the reactant complex of the gas-phase abstraction Ru(cymene)(chd) + H → Ru(cyclo[C(C(CH3)2)CHCHC(CH3)CHCH])(chd) + H2 (doublet; chd: 1,3-cyclohexadiene, cymene: p-cymene) was studied in r2SCAN-D4//ωB97X-D3(BJ) (remark: not checked against measurements), where its H − H(separated reactants) at 298 K equals -94.8 kJ mol⁻¹. the reactant complex of the gas-phase oxidative addition Rh(EtCp) + NH3 → RhH(EtCp)(NH2) (2S+1 = 3) was studied in ωB97M-V//ωB97X-D3(BJ) (remark: not checked against measurements), where its H − H(separated reactants) at 298 K equals -100.2 kJ mol⁻¹. Within PBE0-D3(BJ)//ωB97X-D3(BJ), the reactant-side complex (gas-phase insertion, WCl5 + SiH2 → W(SiH2Cl)Cl4) (doublet spin state) (remark: not checked against measurements; strong spin-orbit coupling is left out) is found to have a H − H(separated reactants) at 298 K of -133.5 kJ mol⁻¹. the GaClF2···AlCl2F product complex formed by gas-phase ligand exchange between GaF3 and AlCl3 (2S+1 = 1) was studied in ωB97M-V//ωB97X-D3(BJ) (remark: not checked against measurements), where its H − H(separated reactants) at 298 K equals -240.6 kJ mol⁻¹. the product complex of the gas-phase ligand exchange RhF6 + Al(CH3)3 → Rh(CH3)F5 + Al(CH3)2F (quartet) was studied in PBE0-D3(BJ)//ωB97X-D3(BJ) (remark: not checked against measurements), where its H − H(separated reactants) at 298 K equals -630.9 kJ mol⁻¹. the reactant complex of the gas-phase abstraction NbF5 + CH3 → NbF4 + CH3F (doublet) was studied in PBE0-D3(BJ)//ωB97X-D3(BJ) (remark: not checked against measurements), where its H − H(separated reactants) at 298 K equals -20.3 kJ mol⁻¹. Within r2SCAN-D4//ωB97X-D3(BJ), a gas-phase MoOF4 + BCl3 → Mo(BCl2O)ClF4 addition intermediate (singlet state, old and new bonds both present) (remark: not checked against measurements) is found to have a H − H(separated reactants) at 298 K of 22.1 kJ mol⁻¹. an intermediate in the insertion RhCl(CO)2(g) + SiH2(g) → Rh(SiH2Cl)(CO)2(g) (2S+1 = 1, bonds present: old and new, off-path structure) was studied in PBE0-D3(BJ)//ωB97X-D3(BJ) (remark: not checked against measurements), where its H − H(separated reactants) at 298 K equals -234.7 kJ mol⁻¹. the product complex of the gas-phase ligand exchange WF6 + AlH(CH3)2 → WHF5 + Al(CH3)2F (singlet) was studied in PW6B95-D3(BJ)//ωB97X-D3(BJ) (remark: not checked against measurements), where its H − H(separated reactants) at 298 K equals -152.9 kJ mol⁻¹. Within PBE0-D3(BJ)//ωB97X-D3(BJ), the product complex of the gas-phase protolysis IrCp(CO)2 + HI → IrI(CO)2 + CpH (2S+1 = 1) (remark: not checked against measurements) is found to have a H − H(separated reactants) at 298 K of -61.3 kJ mol⁻¹. Within PW6B95-D3(BJ)//ωB97X-D3(BJ), the reactant complex of the gas-phase reaction MoOCl4 + Si(OH)2(OSiH3)2 → MoO(OSi(OH)(OSiH3)2)Cl3 + HCl (singlet; second reactant: a molecular model of a geminal silanol; surface modeled: silica) (remark: not checked against measurements) is found to have a H − H(separated reactants) at 298 K of -74.2 kJ mol⁻¹. the pre-reactive complex for the silylation reaction AlH(CH3)2 + Si2Cl6 → AlH(SiCl3)(CH3) + SiCl3CH3 in the gas phase (2S+1 = 1) was studied in PBE0-D3(BJ)//ωB97X-D3(BJ) (remark: not checked against measurements), where its H − H(separated reactants) at 298 K equals -33.4 kJ mol⁻¹. Within ωB97M-V//ωB97X-D3(BJ), the reactant complex of the gas-phase abstraction Ir(EtCp)(chd) + CH3 → Ir(cyclo[C(CHCH3)CHCHCHCH])(chd) + CH4 (doublet; chd: 1,3-cyclohexadiene) (remark: not checked against measurements) is found to have a H − H(separated reactants) at 298 K of -4.3 kJ mol⁻¹. the reactant complex of the gas-phase protolysis InCl3 + HCOOH → In(HCOO)Cl2 + HCl (singlet) was studied in r2SCAN-D4//ωB97X-D3(BJ) (remark: not checked against measurements), where its H − H(separated reactants) at 298 K equals -101.2 kJ mol⁻¹. an intermediate of the gas-phase ligand exchange Ir(EtCp)(chd) + AlH3 → IrH(chd) + AlH2(EtCp) (singlet, with both the old and the new bonds; chd: 1,3-cyclohexadiene) was studied in r2SCAN-D4//ωB97X-D3(BJ) (remark: not checked against measurements), where its H − H(separated reactants) at 298 K equals -110.6 kJ mol⁻¹. Within PBE0-D3(BJ)//ωB97X-D3(BJ) (ωB97X-V for some structures), an intermediate of the gas-phase ligand exchange Ni(tmeda)Cl2 + BH3 → NiH(tmeda)Cl + BH2Cl (triplet, with both the old and the new bonds; tmeda: tetramethylethylenediamine) (remark: not checked against measurements) is found to have a H − H(separated reactants) at 298 K of -96.9 kJ mol⁻¹.